Calculated properties

amorphous InGaZnO4 of low density (5.24 g/cm³), In atom (neighbours O at 2.10, 2.10, 2.16 and 2.60 Å; nearest metal Zn at 2.91 Å; 2.24 Å from the defect) with the most spin in its sphere at an O vacancy (charge +1; the missing O was bonded to 1 In and 2 Zn; nearest metals Zn at 1.7 Å, In at 2.2 Å, Zn at 2.3 Å, Zn at 3.7 Å and In at 4.0 Å)
functional: HSE06 on r²SCAN geometries
remark: a learned potential made the glass; this form is never the stable one in HSE06
site-projected s spin magnetisation (PAW sphere): 0.114 electrons
p component of the local spin magnetization in the PAW sphere: 0.080 electrons
atomic d spin population ρ<sub>d</sub> within the PAW radius: 0.009 electrons

a-GaZnO (Ga:Zn = 1:2), Ga atom (neighbours O at 1.83, 1.86, 1.86 and 1.90 Å; nearest metal Ga at 3.00 Å; 2.71 Å from the defect) at interstitial H (charge 0; as H on metal; nearest metals Zn at 1.7 Å, Ga at 1.9 Å, Ga at 2.7 Å, Zn at 2.9 Å and Ga at 2.9 Å)
functional: LAK on r²SCAN geometries
remark: a learned potential made the glass; the structure isn't a minimum in HSE06; this form is never the stable one in HSE06
site-projected s spin magnetisation (PAW sphere): -0.002 electrons
p component of the local spin magnetization in the PAW sphere: -0.002 electrons
atomic d spin population ρ<sub>d</sub> within the PAW radius: 0.000 electrons

a-GaZnO (Ga:Zn = 1:5), H atom (neighbours Zn at 1.82 Å (which has 2 O), Zn at 1.83 Å (3 O), Zn at 1.86 Å (3 O); nearest O at 2.83 and 2.91 Å) at an O vacancy holding one H (charge 0; as H on metal; the missing O was bonded to 4 Zn; nearest metals Zn at 1.8 Å, Zn at 1.8 Å, Zn at 2.2 Å, Zn at 2.7 Å and Zn at 3.3 Å)
functional: LAK on r²SCAN geometries
remark: a learned potential made the glass; it may ionize in a larger cell; this form is never the stable one in HSE06
site-projected s spin magnetisation (PAW sphere): 0.002 electrons

amorphous oxide with a metal composition of In:Ga:Zn = 1:3:6, Zn atom (neighbours O at 1.90, 1.92 and 1.96 Å; H at 1.89 Å; nearest metal Ga at 2.95 Å; 1.89 Å from the defect) at an O vacancy holding one H (charge 0; as H on metal; the missing O was bonded to 2 In, 1 Ga and 1 Zn; nearest metals In at 1.9 Å, Zn at 2.0 Å, Ga at 2.6 Å, In at 2.6 Å and Zn at 3.0 Å)
functional: DFT (r2SCAN)
remark: a learned potential made the glass; this form is never the stable one in HSE06
site-projected s spin magnetisation (PAW sphere): 0.002 electrons
p component of the local spin magnetization in the PAW sphere: 0.003 electrons
atomic d spin population ρ<sub>d</sub> within the PAW radius: 0.003 electrons

amorphous In-Ga-Zn oxide (In:Ga:Zn = 1:3:2), Zn atom (neighbours O at 1.95, 1.97, 1.99 and 2.10 Å; nearest metal Zn at 3.11 Å; 4.13 Å from the defect) at interstitial H (charge 0; as H on metal; nearest metals Zn at 1.8 Å, Ga at 2.4 Å, Ga at 2.6 Å, Ga at 3.1 Å and Ga at 3.3 Å)
functional: DFT (r2SCAN)
remark: a learned potential made the glass; this form is never the stable one in HSE06
site-projected s spin magnetisation (PAW sphere): 0.000 electrons
p component of the local spin magnetization in the PAW sphere: 0.001 electrons
atomic d spin population ρ<sub>d</sub> within the PAW radius: 0.005 electrons

a-InGaO (In:Ga = 1:5), O atom (neighbours Ga at 1.89 Å (which has 4 O), Ga at 1.96 Å (5 O), Ga at 2.07 Å (5 O); 2.37 Å from the defect) at an O vacancy (charge +1; the missing O was bonded to 3 Ga; nearest metals Ga at 1.5 Å, Ga at 1.9 Å, Ga at 2.1 Å, Ga at 3.2 Å and Ga at 3.5 Å)
functional: LAK on r²SCAN geometries
remark: a learned potential made the glass; this form is never the stable one in HSE06
site-projected s spin magnetisation (PAW sphere): 0.007 electrons
p component of the local spin magnetization in the PAW sphere: 0.082 electrons

amorphous oxide with a metal composition of In:Ga:Zn = 5:1:6, O atom (neighbours Zn at 1.90 Å (which has 3 O), In at 2.18 Å (5 O), In at 2.20 Å (5 O), In at 2.39 Å (6 O); 2.73 Å from the defect) at interstitial H (charge 0; as H on metal; nearest metals Zn at 1.7 Å, Zn at 1.8 Å, Ga at 2.9 Å, In at 3.0 Å and Zn at 3.1 Å)
functional: DFT (r2SCAN)
remark: a learned potential made the glass; the structure isn't a minimum in HSE06; this form is never the stable one in HSE06
site-projected s spin magnetisation (PAW sphere): 0.001 electrons
p component of the local spin magnetization in the PAW sphere: 0.071 electrons

amorphous oxide with a metal composition of In:Ga:Zn = 3:2:1, H atom (neighbours Zn at 1.77 Å (which has 5 O), In at 2.19 Å (4 O); nearest O at 2.54 and 2.70 Å) at an O vacancy holding one H (charge 0; as H on metal; the missing O was bonded to 1 In, 2 Ga and 1 Zn; nearest metals In at 1.8 Å, Ga at 2.0 Å, Zn at 2.2 Å, Ga at 2.5 Å and Ga at 3.5 Å)
functional: LAK on r²SCAN geometries
remark: a learned potential made the glass; it may ionize in a larger cell; this form is never the stable one in HSE06
site-projected s spin magnetisation (PAW sphere): 0.072 electrons

amorphous oxide with a metal composition of In:Ga:Zn = 3:1:2, In atom (neighbours O at 2.05, 2.08, 2.20 and 2.29 Å; nearest metal In at 3.23 Å; 1.92 Å from the defect) with the most spin in its sphere at an O vacancy (charge +1; the missing O was bonded to 2 In and 1 Ga; nearest metals In at 1.9 Å, In at 2.1 Å, Ga at 2.3 Å, In at 3.3 Å and In at 3.7 Å)
functional: LAK on r²SCAN geometries
remark: a learned potential made the glass; it may ionize in a larger cell; this form is never the stable one in HSE06
site-projected s spin magnetisation (PAW sphere): 0.055 electrons
p component of the local spin magnetization in the PAW sphere: 0.061 electrons
atomic d spin population ρ<sub>d</sub> within the PAW radius: 0.013 electrons

amorphous oxide with a metal composition of In:Ga:Zn = 5:1:3, Ga atom (neighbours O at 1.82, 1.83 and 1.88 Å; nearest metal Ga at 3.04 Å; 1.84 Å from the defect) with the most spin in its sphere at an O vacancy (charge +1; the missing O was bonded to 1 Ga and 2 Zn; nearest metals Ga at 1.8 Å, Zn at 2.0 Å, Zn at 2.2 Å, In at 2.9 Å and Ga at 3.4 Å)
functional: LAK on r²SCAN geometries
remark: a learned potential made the glass; this form is never the stable one in HSE06
site-projected s spin magnetisation (PAW sphere): 0.048 electrons
p component of the local spin magnetization in the PAW sphere: 0.069 electrons
atomic d spin population ρ<sub>d</sub> within the PAW radius: 0.010 electrons

a-InZnO (In:Zn = 1:3), Zn atom (neighbours O at 1.97, 2.01, 2.02 and 2.03 Å; H at 1.74 Å; nearest metal Zn at 2.86 Å; 1.74 Å from the defect) at interstitial H (charge 0; as H on metal; nearest metals Zn at 1.7 Å, Zn at 1.8 Å, Zn at 2.5 Å, Zn at 2.8 Å and Zn at 2.8 Å)
functional: DFT (r2SCAN)
remark: a learned potential made the glass; the structure isn't a minimum in HSE06; this form is never the stable one in HSE06
site-projected s spin magnetisation (PAW sphere): -0.010 electrons
p component of the local spin magnetization in the PAW sphere: 0.002 electrons
atomic d spin population ρ<sub>d</sub> within the PAW radius: 0.072 electrons

a-InZnO (In:Zn = 2:1), In atom (neighbours O at 2.13, 2.16, 2.18, 2.27, 2.28 and 2.31 Å; nearest metal Zn at 3.08 Å; 5.89 Å from the defect) at an O vacancy (charge +1; the missing O was bonded to 2 In and 1 Zn; nearest metals Zn at 2.0 Å, In at 2.0 Å, In at 2.0 Å, In at 3.6 Å and Zn at 3.6 Å)
functional: HSE06 on r²SCAN geometries
remark: a learned potential made the glass; the structure isn't a minimum in HSE06; it may ionize in a larger cell; this form is never the stable one in HSE06
site-projected s spin magnetisation (PAW sphere): 0.002 electrons
p component of the local spin magnetization in the PAW sphere: 0.001 electrons
atomic d spin population ρ<sub>d</sub> within the PAW radius: 0.001 electrons

amorphous In-Ga-Zn oxide (In:Ga:Zn = 2:1:2), In atom (neighbours O at 2.16, 2.18, 2.18, 2.18 and 2.22 Å; nearest metal Zn at 3.05 Å; 1.96 Å from the defect) with the most spin in its sphere at an O vacancy (charge +1; the missing O was bonded to 2 In and 1 Zn; nearest metals In at 2.0 Å, In at 2.1 Å, Zn at 2.3 Å, Zn at 2.9 Å and Ga at 3.6 Å)
functional: DFT (r2SCAN)
remark: a learned potential made the glass; it may ionize in a larger cell; this form is never the stable one in HSE06
site-projected s spin magnetisation (PAW sphere): 0.059 electrons
p component of the local spin magnetization in the PAW sphere: 0.042 electrons
atomic d spin population ρ<sub>d</sub> within the PAW radius: 0.007 electrons

Ga<sub>2</sub>O<sub>3</sub> in the amorphous phase, Ga atom (neighbours O at 1.86, 1.90 and 1.92 Å; H at 1.58 Å; nearest metal Ga at 3.02 Å; 1.58 Å from the defect) at an O vacancy holding one H (charge 0; as H on metal; the missing O was bonded to 3 Ga; nearest metals Ga at 1.9 Å, Ga at 2.0 Å, Ga at 2.4 Å, Ga at 3.4 Å and Ga at 3.6 Å)
functional: HSE06 on r²SCAN geometries
remark: a learned potential made the glass; it may ionize in a larger cell; this form is never the stable one in HSE06
site-projected s spin magnetisation (PAW sphere): 0.059 electrons
p component of the local spin magnetization in the PAW sphere: 0.032 electrons
atomic d spin population ρ<sub>d</sub> within the PAW radius: 0.000 electrons

amorphous oxide with a metal composition of In:Ga:Zn = 1:2:1, Ga atom (neighbours O at 1.87, 1.94, 2.00, 2.00 and 2.03 Å; nearest metal Ga at 2.95 Å; 1.85 Å from the defect) at an O vacancy (charge +1; the missing O was bonded to 3 Ga; nearest metals Ga at 1.8 Å, Ga at 1.9 Å, Ga at 2.1 Å, Zn at 2.7 Å and Ga at 3.6 Å)
functional: DFT (r2SCAN)
remark: a learned potential made the glass; this form is never the stable one in HSE06
site-projected s spin magnetisation (PAW sphere): 0.003 electrons
p component of the local spin magnetization in the PAW sphere: 0.009 electrons
atomic d spin population ρ<sub>d</sub> within the PAW radius: 0.009 electrons

amorphous oxide with a metal composition of In:Ga:Zn = 1:1:2, O atom (neighbours Ga at 1.87 Å (which has 4 O), Zn at 1.91 Å (4 O), Ga at 2.01 Å (5 O); 3.15 Å from the defect) at an O vacancy (charge +1; the missing O was bonded to 1 In and 2 Zn; nearest metals Zn at 1.7 Å, Zn at 2.2 Å, In at 2.2 Å, Zn at 2.8 Å and In at 3.2 Å)
functional: HSE06 on r²SCAN geometries
remark: a learned potential made the glass; it may ionize in a larger cell; this form is never the stable one in HSE06
site-projected s spin magnetisation (PAW sphere): 0.004 electrons
p component of the local spin magnetization in the PAW sphere: 0.020 electrons

a-GaZnO (Ga:Zn = 2:1), O atom (neighbours Ga at 1.82 Å (which has 3 O), Zn at 1.89 Å (4 O), Ga at 1.95 Å (5 O); 3.1 Å from the defect) at an O vacancy holding one H (charge 0; as H on metal; the missing O was bonded to 3 Ga; nearest metals Ga at 1.7 Å, Ga at 1.7 Å, Ga at 2.0 Å, Ga at 3.3 Å and Zn at 3.4 Å)
functional: DFT (r2SCAN)
remark: a learned potential made the glass; this form is never the stable one in HSE06
site-projected s spin magnetisation (PAW sphere): 0.007 electrons
p component of the local spin magnetization in the PAW sphere: 0.076 electrons

amorphous In-Ga-Zn oxide (In:Ga:Zn = 2:1:1), H atom (neighbours Zn at 1.67 Å (which has 4 O), In at 1.94 Å (4 O); nearest O at 2.53 and 2.73 Å; H at 2.11 Å) at an O vacancy holding two H (charge +1; as two H on metals; the missing O was bonded to 1 In, 1 Ga and 2 Zn; nearest metals In at 1.8 Å, Zn at 2.2 Å, Zn at 2.2 Å, Ga at 2.3 Å and Zn at 3.5 Å)
functional: HSE06 on r²SCAN geometries
remark: a learned potential made the glass; the structure isn't a minimum in HSE06; this form is never the stable one in HSE06
site-projected s spin magnetisation (PAW sphere): 0.151 electrons

amorphous In-Ga-Zn oxide (In:Ga:Zn = 2:1:3), Zn atom (neighbours O at 1.92, 1.95, 1.96 and 2.03 Å; nearest metal Zn at 2.87 Å; 4.13 Å from the defect) at an O vacancy (charge +1; the missing O was bonded to 1 In and 2 Zn; nearest metals Zn at 1.5 Å, In at 2.0 Å, Zn at 2.6 Å, Zn at 3.3 Å and Zn at 3.4 Å)
functional: LAK on r²SCAN geometries
remark: a learned potential made the glass; it may ionize in a larger cell; this form is never the stable one in HSE06
site-projected s spin magnetisation (PAW sphere): 0.006 electrons
p component of the local spin magnetization in the PAW sphere: 0.006 electrons
atomic d spin population ρ<sub>d</sub> within the PAW radius: 0.004 electrons

a-GaZnO (Ga:Zn = 5:1), O atom (neighbours Ga at 1.80 Å (which has 3 O), Ga at 1.82 Å (4 O), Zn at 2.08 Å (5 O); 3.03 Å from the defect) at an O vacancy (charge +1; the missing O was bonded to 2 Ga and 1 Zn; nearest metals Ga at 1.9 Å, Ga at 1.9 Å, Zn at 2.6 Å, Ga at 3.1 Å and Ga at 3.3 Å)
functional: DFT (r2SCAN)
remark: a learned potential made the glass; this form is never the stable one in HSE06
site-projected s spin magnetisation (PAW sphere): 0.002 electrons
p component of the local spin magnetization in the PAW sphere: 0.063 electrons

a-InZnO (In:Zn = 1:1), In atom (neighbours O at 2.04, 2.13, 2.16, 2.25 and 2.33 Å; nearest metal Zn at 3.01 Å; 5.35 Å from the defect) at an O vacancy (charge +1; the missing O was bonded to 2 In and 1 Zn; nearest metals In at 2.0 Å, Zn at 2.1 Å, In at 2.3 Å, In at 3.1 Å and Zn at 3.8 Å)
functional: LAK on r²SCAN geometries
remark: a learned potential made the glass; it may ionize in a larger cell; this form is never the stable one in HSE06
site-projected s spin magnetisation (PAW sphere): 0.002 electrons
p component of the local spin magnetization in the PAW sphere: 0.001 electrons
atomic d spin population ρ<sub>d</sub> within the PAW radius: 0.000 electrons

amorphous oxide with a metal composition of In:Ga:Zn = 4:2:3, In atom (neighbours O at 2.06, 2.10, 2.11, 2.13 and 2.20 Å; nearest metal In at 3.13 Å; 5.08 Å from the defect) at an O vacancy (charge +1; the missing O was bonded to 1 In, 1 Ga and 1 Zn; nearest metals Ga at 1.9 Å, Zn at 2.3 Å, In at 2.6 Å, Zn at 3.0 Å and In at 3.5 Å)
functional: HSE06 on r²SCAN geometries
remark: a learned potential made the glass; it may ionize in a larger cell; this form is never the stable one in HSE06
site-projected s spin magnetisation (PAW sphere): 0.002 electrons
p component of the local spin magnetization in the PAW sphere: 0.001 electrons
atomic d spin population ρ<sub>d</sub> within the PAW radius: 0.000 electrons

a-InZnO (In:Zn = 1:5), O atom (neighbours Zn at 1.95 Å (which has 3 O), Zn at 2.00 Å (4 O), Zn at 2.02 Å (3 O), Zn at 2.06 Å (4 O); 2.53 Å from the defect) at an O vacancy (charge +1; the missing O was bonded to 1 In and 3 Zn; nearest metals Zn at 1.3 Å, Zn at 1.7 Å, Zn at 2.3 Å, In at 2.6 Å and Zn at 3.3 Å)
functional: DFT (r2SCAN)
remark: a learned potential made the glass; it may ionize in a larger cell; this form is never the stable one in HSE06
site-projected s spin magnetisation (PAW sphere): 0.007 electrons
p component of the local spin magnetization in the PAW sphere: 0.055 electrons

amorphous In-Ga-Zn oxide (In:Ga:Zn = 2:3:1), In atom (neighbours O at 2.04, 2.12, 2.16 and 2.49 Å; nearest metal Ga at 3.09 Å; 1.72 Å from the defect) with the most spin in its sphere at an O vacancy (charge +1; the missing O was bonded to 2 In and 1 Ga; nearest metals In at 1.7 Å, Ga at 1.8 Å, In at 2.5 Å, Ga at 2.9 Å and Zn at 3.0 Å)
functional: HSE06 on r²SCAN geometries
remark: a learned potential made the glass; this form is never the stable one in HSE06
site-projected s spin magnetisation (PAW sphere): 0.082 electrons
p component of the local spin magnetization in the PAW sphere: 0.058 electrons
atomic d spin population ρ<sub>d</sub> within the PAW radius: 0.008 electrons